[r2SCAN+rVV10] monoclinic Ba₂MnO₃ [C2/c, No. 15], neutral Mn-site vacancy, 24 atoms/cell (remark: not the ground state): net spin magnetisation per cell = 13 Bohr magnetons, maximum site-projected spin moment = 3.647 Bohr magnetons
[LDA] tetragonal CaCrF₄ [I4/mcm, No. 140], Cl-for-F substitution, 1 out of 16: net spin magnetisation per cell = 16 Bohr magnetons, maximum site-projected spin moment = 3.987 Bohr magnetons
[rev-vdW-DF2] trigonal WMoSeTe₃ [P3m1, No. 156], neutral Se on the Mo site, 24 atoms/cell (remark: doubtful): net spin magnetisation per cell = 0.219 Bohr magnetons, maximum site-projected spin moment = 0.024 Bohr magnetons
[PBE] zinc-blende scandium(III) nitride [F4̄3m, No. 216], neutral Sc-site vacancy, 32 atoms/cell (remark: doubtful): net spin magnetisation per cell = 3 Bohr magnetons
[PBEsol] trigonal Ga₂AlP₃ [P3m1, No. 156], neutral Al-site vacancy (site 1 of 2), 36 atoms/cell (remark: doubtful): net spin magnetisation per cell = 0.105 Bohr magnetons, maximum site-projected spin moment = 0.017 Bohr magnetons
[PBE] orthorhombic Al₃PAs₂ [Imm2, No. 44], neutral As-site vacancy, 30 atoms/cell: net spin magnetisation per cell = 1 Bohr magnetons, maximum site-projected spin moment = 0.059 Bohr magnetons
[PBEsol] GeSiN2O [Cm], Al substituting for Si, 25% Al: net spin magnetisation per cell = 0.915 Bohr magnetons, maximum site-projected spin moment = 0.094 Bohr magnetons
[LDA] orthorhombic ScInN₂ [Pmmn, No. 59], neutral In-site vacancy, 32 atoms/cell (remark: doubtful: the moment doesn't fit the electron count, so bands are partly filled on this k-mesh): net spin magnetisation per cell = 1.811 Bohr magnetons, maximum site-projected spin moment = 0.222 Bohr magnetons
[LDA] Cd4HgS5 [Cm], N substituting for S (site 3 of 5), 1 in 15 (remark: doubtful): net spin magnetisation per cell = 0.000 Bohr magnetons, maximum site-projected spin moment = 0.000 Bohr magnetons
[revPBE] BiSbSTe₂, P-for-Te substitution (next to 2 Bi and 1 Sb) in a sheet, doped with 12.5% phosphorus (remark: doubtful: the moment doesn't fit the electron count, so bands are partly filled on this k-mesh): net spin magnetisation per cell = 0.561 Bohr magnetons, maximum site-projected spin moment = 0.084 Bohr magnetons
[optB88-vdW] orthorhombic C (carbon) [Fmmm, No. 69], P on a lattice site, 1 out of 48 (remark: doubtful: the moment doesn't fit the electron count, so bands are partly filled on this k-mesh): net spin magnetisation per cell = 0.555 Bohr magnetons, maximum site-projected spin moment = 0.049 Bohr magnetons
[AM05] trigonal Cd₄Zn₂SSe₅ [P3m1, No. 156], neutral Cd-site vacancy (site 3 of 4), 36 atoms/cell (remark: doubtful: the moment doesn't fit the electron count, so bands are partly filled on this k-mesh): net spin magnetisation per cell = 0.643 Bohr magnetons, maximum site-projected spin moment = 0.066 Bohr magnetons